DFT results

CuPdBa2P2 in P-6m2 was studied in r2SCAN, where its lattice constant a equals 4.200 Å and its lattice constant c equals 9.379 Å.

Within r2SCAN, neutral Vac_La (next to 2 C, 1 N and 3 O) in La6CN2O3 in C2/m (calculated in a cell of 36 atoms) is found to have a density of states within about 0.4 eV of the Fermi level of 0.205 states/eV per atom.

Within optB88-vdW, Sb substituting for Te in Zn4Se3Te in Amm2 (1 in 4) (remark: doubtful: it includes the strain energy of another functional's geometry) is found to have a substitution energy of 1.54 eV.

Zr3Ba2O8 in C2/m was studied in MACE-MPA-0+D3(BJ) (machine-learned potential), where its lowest optical phonon at the zone centre (negative if imaginary) equals 89.11 cm⁻¹.

PdPtFe3Mn (110) in Pmm2 (4.3 Å slab) was studied in vdW-DF, where its density of states within about 0.2 eV of the Fermi level equals 0.861 states/eV per atom, its spin polarisation near the Fermi level equals -59.48 % and its largest spin moment on one atom equals 3.946 μB.

The (100) surface of MgNiO3 in Pnma (10.2 Å film) was studied in r2SCAN-L, where its ionization potential equals 6.27 eV.

Within LAK, Rh2K2SeS3 in Cm (remark: doubtful: it includes the strain energy of another functional's geometry) is found to have a formation energy of -0.94 eV/atom.

Within LDA, CoCuK2H6 (11-20) in P-3m1 (8.3 Å slab) (remark: doubtful: it includes the strain energy of another functional's geometry) is found to have a surface energy of 0.49 J/m2.

GaInNi4Zr2 (10-10) in P-3m1 (3.6 Å slab) was studied in r2SCAN, where its surface energy equals 2.36 J/m2.

Co3Fe2 (0001) in R-3m (8.1 Å slab) was studied in r2SCAN, where its work function equals 4.22 eV.

A neutral Hf vacancy (3-fold site) in Hf4GaN2 in P21/m (28-atom cell) was studied in r2SCAN, where its mean outward shift of the defect site's first shell of neighbours equals 0.105 Å and its largest shift of a host atom equals 0.274 Å.

Within r2SCAN, Ru_Ir in IrBaO5 in P-1 (1/4 substitution) is found to have a density of states within about 0.4 eV of the Fermi level of 0.469 states/eV per atom.

Within PBEsol, the (001) surface of FeBi2F8 in C2/m (8.8 Å film) is found to have an ionization potential of 2.88 eV.

BaCaIrGa in R3m was studied in PBEsol, where its density of states within about 0.2 eV of the Fermi level equals 0.725 states/eV per atom, its mean Fermi velocity equals 2.602 10⁵ m/s, its shear modulus (Hill average) equals 8.28 GPa, its Young's modulus (Hill average) equals 22.47 GPa, its elastic constant C11 equals 67.55 GPa and its elastic constant C12 equals 47.38 GPa.

Hg_Cu in Cu2LaO4 in I4_1/a (1/8 substitution) was studied in r2SCAN, where its lattice constant c equals 9.841 Å, its mean distance from the doped site to its 4 nearest neighbours equals 2.246 Å and its change in volume per atom equals 3.136 %.

Within r2SCAN, the (010) surface of MgLa2Pt2Al3 in Cm (8.7 Å film) is found to have a surface energy of 1.31 J/m2.

Within HSE06, TaB in Fm-3m is found to have a density of states within about 0.4 eV of the Fermi level of 0.143 states/eV per atom.

Within WC, NaLiO2 in P63/mmc is found to have an electron effective mass of 0.54 m_e.

Neutral Li_i in MnMgRb2F6 in Fm-3m (calculated in a cell of 40 atoms) was studied in r2SCAN+rVV10 (remark: doubtful: the moment doesn't fit the electron count, so bands are partly filled on this k-mesh), where its net spin moment of the cell equals 19.52 μB and its largest spin moment on one atom equals 4.286 μB.

Within r2SCAN, Sc2AsS (11-20) in R-3m (13.1 Å slab) is found to have a mean distance to the nearest neighbour of 2.602 Å, a distance between the film's outermost nuclei of 11.78 Å and a shortest distance between two atoms of 2.499 Å.

Within HSE06, MoTa2 (100) in C2/m (12.0 Å slab) is found to have a calculated band gap of 0.00 eV.

Neutral Vac_La (12-fold site) in Al3Zn2La2 in P2_1/m (calculated in a cell of 28 atoms) was studied in r2SCAN+SOC, where its density of states within about 0.4 eV of the Fermi level equals 0.594 states/eV per atom.

Within r2SCAN+rVV10, Cr substituting for V (6-fold site) in Mo2V2STe7 in P3m1 (1 in 6) is found to have a density of states within about 0.4 eV of the Fermi level of 0.374 states/eV per atom, a spin polarisation near the Fermi level of 42.45 %, a net spin moment of the cell of 7.063 μB and a largest spin moment on one atom of 2.872 μB.

Neutral As_Ga (next to 2 As and 2 P) in Ga4NPAs2 in Amm2 (32 atoms per supercell, pure elements as reference) was studied in SevenNet-0 (machine-learned potential), where its formation energy equals 1.08 eV.

Within vdW-DF-cx, Ti2STe3 in Pm is found to have a density of states within about 0.4 eV of the Fermi level of 0.486 states/eV per atom.

Neutral Vac_Zr in TaZr3Hf3N8 in R-3m (calculated in a cell of 30 atoms) was studied in PBEsol, where its density of states within about 0.4 eV of the Fermi level equals 0.202 states/eV per atom.

Within LDA, Sn_Si (site 4 of 9) in Ge5Si9C2 in Pm (1/18 substitution) is found to have a calculated gap between filled and empty levels of 0.000 eV.

YRu2CP in Cmcm was studied in optPBE-vdW, where its volume equals 14.9 Å³/atom.

Within PET-OMat-S (machine-learned potential), Se_Te (site 1 of 2) in BiSc5Te4 in C2/m (1/12 substitution) is found to have a substitution energy of -1.06 eV.

F_O (site 2 of 4) in IrTi2WO8 in Cmm2 (x_F = 3.12%) was studied in r2SCAN, where its lattice constant a equals 6.648 Å, its lattice constant b equals 6.660 Å, its lattice constant c equals 5.848 Å, its mean distance from the doped site to its 3 nearest neighbours equals 2.112 Å and its change in volume per atom equals 0.446 %.

Si_Al (site 2 of 2) in Al2Ga3P2As3 in Cm (1/6 substitution) was studied in mBEEF (remark: doubtful: it includes the strain energy of another functional's geometry), where its substitution energy equals 2.34 eV.

The (110) surface of Ti4NbCN4 in I4/mmm (8.5 Å film) was studied in HISS, where its calculated band gap equals 0.00 eV.